First-principles data

When rhombohedral intermetallic Pt8Pb (space group R-3m) is calculated with r2SCAN, the B0 is 224 GPa.
When KCu2PS4 (space group P3221) is calculated with HSE06, the computed smallest direct gap is 2.99 eV, the crystal density is 3.32 g/cc and the energy above the convex hull of competing phases is 15 meV atom⁻¹.
When cubic intermetallic VW (space group Pm-3m) is calculated with r2SCAN, the net spin moment is 0.00 μB per atom.
When In7AlAs8 (space group P213) is calculated with HSE06, the computed band gap is 0.72 eV.
We ran r2SCAN on monoclinic As2 Cu5 Na1 S8 (space group Pm) and found that its E_f is -0.37 eV atom⁻¹.
When tetragonal intermetallic Ta3Co8Ni (space group P4/mmm) is calculated with r2SCAN, the E_f is -0.11 eV atom⁻¹.
When the (051) surface of MgAl3SnN5 (space group C2221) is calculated with r2SCAN, the γ_surf is 2.20 J/m2.
We ran r2SCAN+rVV10 on hexagonal nickel palladium telluride (NiPdTe3) (space group P6_3mc) (treated as non-magnetic) and found that its E_f is -0.26 eV atom⁻¹.
We ran PBEsol on cubic cobalt palladium silicide (CoPdSi) (space group F-43m) and found that its net spin moment is 0.00 μB per atom.
When trigonal niobium beryllium carbide (NbBe2C2) (space group P-3m1) is calculated with r2SCAN, the G-modulus is 231 GPa and the E is 531 GPa.
When orthorhombic barium strontium cerium oxide (BaSrCeO4) (space group Pnma) is calculated with HSE06, the computed band gap is 3.47 eV.
When orthorhombic Ag2 Al6 Au2 Cu6 Ni3 (space group Cmmm) is calculated with r2SCAN, the B0 is 149 GPa.
We ran r2SCAN+rVV10 on trigonal Pt2 S1 Se3 (space group P-3m1) and found that its B0 is 47 GPa.
We ran HSE06 on rhombohedral yttrium chromium fluoride (YCrF6) (space group R-3) and found that its computed smallest direct gap is 6.04 eV.
We ran r2SCAN on cubic potassium lanthanum boride (KLa3B24) (space group Im-3m) and found that its B0 is 170 GPa.
When murdochite-type PbCu6O8 is calculated with r2SCAN+U, the crystal density is 5.99 g/cc and the energy above the convex hull of competing phases is 22 meV atom⁻¹. In experiments on it, the density is 6.1 g/cm³ (murdochite, calculated from unit cell, X-ray).
We ran r2SCAN+rVV10 on hexagonal barium mercury oxide (BaHgO2) (space group P6_322) and found that its E_f is -1.77 eV atom⁻¹.
When orthorhombic Ge1 In2 N4 Zn1 (space group Pmn2_1) is calculated with r2SCAN, the average volume per atom is 13.4 A^3/atom.
We ran r2SCAN on hexagonal hafnium zirconium tin nitride (Hf4Zr2Sn3N4) (space group P-6m2) (treated as non-magnetic) and found that its average volume per atom is 15.9 A^3/atom.
When cubic nickel boride (Ni2B) (space group Fm-3m) is calculated with r2SCAN, the energy above the convex hull of competing phases is 38 meV atom⁻¹ and the electronic DOS g(EF) is 0.40 per eV per atom.
When hexagonal lead sulfide (PbS) (space group P-6m2) is calculated with rev-vdW-DF2, the E_f is -0.55 eV atom⁻¹. In experiments on PbS (Fm-3m), the formation enthalpy is -100 kJ/mol (298 K).
When rhombohedral intermetallic Fe3Co4Al (space group R-3m) is calculated with r2SCAN, the G-modulus is 122 GPa and the E is 307 GPa.
We ran HSE06 on triclinic lithium magnesium molybdenum selenide (Li2MgMo6Se8) (space group P1) and found that its computed smallest direct gap is 2.12 eV and its computed band gap with SOC is 2.00 eV.
When monoclinic intermetallic La8Ni2RuCu (space group Pm) is calculated with r2SCAN+rVV10, the G-modulus is 14 GPa and the E is 39 GPa.
We ran r2SCAN+rVV10 on a (101)-oriented surface of monoclinic scandium oxide (Sc5O7) (space group C2/m) and found that its γ_surf is 1.50 J/m2.
We ran r2SCAN+rVV10 on tetragonal Br1 Ca2 Ni1 O3 (space group P4/nmm) and found that its E_f is -2.31 eV atom⁻¹.
We ran r2SCANh on triclinic Cl1 F32 K15 N16 O16 (space group P1) and found that its computed smallest direct gap is 3.53 eV, its crystal density is 2.23 g/cc and its energy above the convex hull of competing phases is 13 meV atom⁻¹.
When tetragonal Al4 O12 Si3 (space group I-42d) is calculated with r2SCAN, the average volume per atom is 9.3 A^3/atom.
When rhombohedral Hg1 In1 P1 Se1 (space group R3m) is calculated with r2SCAN+rVV10, the B0 is 62 GPa.
We ran HSE06 on monoclinic S1 Si1 Te1 (space group Cc) and found that its computed band gap is 2.44 eV.
We ran rev-vdW-DF2 on Sn2As (space group R-3m) and found that its net spin moment is 0.00 μB per atom.
We ran HSE06 (on a learned potential's structures, which DFT didn't relax again where its forces were small, with any size correction from that potential's own relaxations, and in HSE06's lattice) on orthorhombic LaGaO3 (space group Pnma) (ion: O, by: vacancy, directions: 3) (remark: here with no correction for the supercell's size) and found that its activation energy for oxygen migration in all three dimensions by the vacancy mechanism, calculated with HSE06 is 0.39 eV.